Simulation summary

r2SCAN+rVV10 gives Cs2TlAgBr4 [Cmcm] a field gradient Vzz (Cs) of 6.53 ×10²¹ V/m², a field gradient's asymmetry (Cs) of 0.70, a quadrupole coupling size (Cs) of 0.542 MHz, a highest NQR line (Cs) of 0.110 MHz, a field gradient Vzz (Tl) of 11.0 ×10²¹ V/m² and a field gradient's asymmetry (Tl) of 0.42.
DFT-r2SCAN gives the hafnium nickel boride HfNi₂B₂ [I4/mmm, no. 139] a reflectance (450 nm) of 46 %, a reflectance (550 nm) of 56 %, a reflectance (633 nm) of 62 % and a reflectance (650 nm) of 63 %.
r2SCAN+U predicts that Cr₃Ti(PO₄)₆ [P1, no. 1] has a mean Bader charge (Cr) of 2.28 e, a mean Bader charge (Ti) of 2.52 e, a mean Bader charge (P) of 3.91 e and a mean Bader charge (O) of -1.37 e.
r2SCAN+rVV10 gives POF [Pna2₁, no. 33] an electron mass (along c) of 0.66 m_e, an electron mass (along a) of 1.4 m_e and an electron mass (along b) of 2.0 m_e.
DFT-r2SCAN gives the gadolinium indium oxide Gd₃InO₆ [R3̄, no. 148] an electron mass (in the ab plane) of 0.48 m_e and an electron mass (along c) of 0.56 m_e.
r2SCAN+rVV10 gives C₄H₁₁GaN₂S₂ [P2₁/c, no. 14] a mean Bader basin volume (N) of 11.3 Å³, a mean Bader basin volume (H) of 5.5 Å³, a mean Bader basin volume (Ga) of 12.6 Å³, a mean Bader basin volume (C) of 7.9 Å³ and a mean Bader basin volume (S) of 33.0 Å³.
DFT-r2SCAN gives the scandium indium oxide ScInO₃ [Pnma, no. 62] a mean Bader charge (Sc) of 2.09 e, a mean Bader charge (In) of 1.96 e and a mean Bader charge (O) of -1.35 e.
r2SCAN+U predicts that double perovskite Sm₂CoMnO₆ has a bulk over shear modulus of 2.27, a longitudinal sound speed of 6.25 km/s, a transverse sound speed of 3.29 km/s, a mean sound speed of 3.68 km/s, a Debye temperature of 487 K and a minimum lattice thermal conductivity of 1.4 W/(m K).
r2SCAN+rVV10 predicts that C₈H₂₀NiO₄P₂S₄ [P2₁/c, no. 14] has an electron mass (along b) of 14 m_e.
DFT-r2SCAN gives LaPdCuGa2 [I-4m2] a quadrupole coupling size (Pd) of 84.1 MHz, a highest NQR line (Pd) of 25.2 MHz, a field gradient Vzz (Cu) of 0.79 ×10²¹ V/m², a field gradient's asymmetry (Cu) of 0.00, a quadrupole coupling size (Cu) of 4.19 MHz and a highest NQR line (Cu) of 2.10 MHz.
DFT-r2SCAN gives Hf2FeNiBi2 [I-42d] a distance to the next valence band of 0.00 eV.
DFT-r2SCAN gives the thallium chromium sulfide TlCrS₂ [R3m, no. 160] a field gradient Vzz (Tl) of -11.5 ×10²¹ V/m², a field gradient's asymmetry (Tl) of 0.00, a field gradient Vzz (Cr) of 1.16 ×10²¹ V/m², a field gradient's asymmetry (Cr) of 0.00, a quadrupole coupling size (Cr) of 4.21 MHz and a highest NQR line (Cr) of 2.11 MHz.
DFT-r2SCAN predicts that Y₆Ge₂AsS₃ [C2/m, no. 12] has a volume of 23.4 Å³/atom.
DFT-r2SCAN gives BaSrPt₁₀ intermetallic [Pmmm, no. 47] an energy of formation of -0.58 eV/atom.
DFT-HSE06 predicts that the praseodymium neodymium promethium nitride Pr₂NdPmN₄ [P2/m, no. 10] (remark: 4f levels left out) has a calculated least direct gap of 0.56 eV.
DFT-r2SCAN gives the zinc titanium oxide ZnTiO₃ [Cmc2₁, no. 36] a mean Bader basin volume (Zn) of 9.4 Å³, a mean Bader basin volume (Ti) of 7.0 Å³ and a mean Bader basin volume (O) of 12.1 Å³.
r2SCAN+rVV10 gives the lead selenide Pb₂Se₅ [P1, no. 1] a distance to the next valence band of 0.82 eV.
DFT-r2SCAN predicts that the magnesium rhodium zinc silicide Mg₂Rh₅ZnSi₂ [P4/mbm, no. 127] has a states at the Fermi level of 0.27 per eV per atom.
DFT-r2SCAN gives SrPdIn₄ intermetallic [Cmcm, no. 63] a quadrupole coupling size (Pd) of 18.0 MHz and a highest NQR line (Pd) of 4.86 MHz.
DFT-r2SCAN predicts that the yttrium silver nitride Y₃AgN [Imma, no. 74] has a bulk modulus of 90 GPa.
r2SCAN+rVV10 predicts that Y4PTe2S [P2/m] has an electrons per atom (filled shells, Y 4d) of 2.2, an electrons per atom (filled shells, P 3p) of 3.9, a band centre from the Fermi level (filled shells, P 3p) of -3.55 eV, an electrons per atom (filled shells, Te 5s) of 1.6, a band centre from the Fermi level (filled shells, Te 5s) of -12.43 eV and an electrons per atom (filled shells, Te 5p) of 4.6.
DFT-r2SCAN predicts that La₃Pd₄Al₄ intermetallic [Immm, no. 71] has an elastic constant (C11) of 160 GPa, an elastic constant (C12) of 86.1 GPa, an elastic constant (C13) of 66.9 GPa, an elastic constant (C22) of 127 GPa, an elastic constant (C23) of 58.6 GPa and an elastic constant (C33) of 139 GPa.
r2SCAN+rVV10 predicts that Y2NBrCl2 [C2/m] has a hole mass (along b) of 0.95 m_e.
DFT-HSE06 gives the silver platinum chloride Ag₅PtCl₁₂ [P1̄, no. 2] a sizes of the largest moments within atomic spheres (Ag) of 0.40 μB and a sizes of the largest moments within atomic spheres (Cl) of 0.25 μB.
DFT-r2SCAN predicts that the dysprosium ruthenium silicide DyRuSi [Pnma, no. 62] has a nearest neighbours (Ru–Si) of 2.43 Å and a nearest neighbours (Dy–Ru) of 2.92 Å.
DFT-r2SCAN gives Sc₃CoNi intermetallic [Pmmn, no. 59] a largest spin moment within a sphere of 0.94 μB.
DFT-r2SCAN predicts that Ni5AuZn6 [Cmmm] has an elastic constant (C11) of 226 GPa, an elastic constant (C12) of 122 GPa, an elastic constant (C13) of 145 GPa, an elastic constant (C22) of 227 GPa, an elastic constant (C23) of 142 GPa and an elastic constant (C33) of 199 GPa.
DFT-r2SCAN gives Ta₂MnFeIr₂Zn₂ [P4̄m2, no. 115] an elastic constant (C11) of 328 GPa, an elastic constant (C12) of 78.8 GPa, an elastic constant (C13) of 186 GPa, an elastic constant (C33) of 219 GPa, an elastic constant (C44) of 129 GPa and an elastic constant (C66) of 32.9 GPa.
r2SCAN+rVV10 predicts that the calcium thulium indium chloride CaTmInCl₆ [P3̄1c, no. 163] has an energy of formation of -2.34 eV/atom.
r2SCAN+rVV10 predicts that the silver indium zirconium bromide AgInZrBr₆ [P3̄1c, no. 163] has an electrons per atom (filled shells, Ag 4d) of 9.9, a band centre from the valence band top (filled shells, Ag 4d) of -2.50 eV, an electrons per atom (filled shells, In 5s) of 1.9, a band centre from the valence band top (filled shells, In 5s) of -2.49 eV, an electrons per atom (filled shells, In 5p) of 0.8 and an electrons per atom (filled shells, Zr 4d) of 2.5.
DFT-r2SCAN predicts that FePd₁₄Au intermetallic [Amm2, no. 38] has a net moment of 0.52 μB/atom.
DFT-r2SCAN gives Pd₇GaAs₂Te₂ [I4/mmm, no. 139] a mean Bader charge (Pd) of -0.17 e, a mean Bader charge (Ga) of 0.66 e, a mean Bader charge (As) of 0.16 e and a mean Bader charge (Te) of 0.12 e.